At the rev-vdW-DF2//r2SCAN+rVV10 level, the etch step (*Si)2(*SiCl)GeCl + HCl(g) → (*Si)2GeCl2 + *SiHCl (HCl breaking the Ge-Si dimer bond) on Si0.5Ge0.5(100)-(2×1), with one Cl on each dimer atom (at a site where one Ge atom starts bonded to Cl at 2.16, Si at 2.40, Si at 2.41, Si at 2.46 Å, 1.22 nm² cell) (remark: not checked against measurements; one random arrangement of the alloy) shows a pre-reaction adsorption energy, negative for a bound state of -0.15 eV and a ΔE_rxn (separated reactants → product) of 0.24 eV.

According to HSE06-D3(BJ)//r2SCAN+rVV10 with a ωB97M-V cluster correction, the etch step (*Si)(*SiF)2SiF + H2O(g) → (*Si)(*SiF)SiF(OH) + *SiHF (H2O breaking the Si-Si chain bond) on Si(110), with one F on each top Si atom (1.25 nm² cell) (remark: not checked against measurements) has a pre-reaction adsorption energy (negative = favorable) of -0.38 eV and a ΔE (separated reactants → product) of -0.21 eV.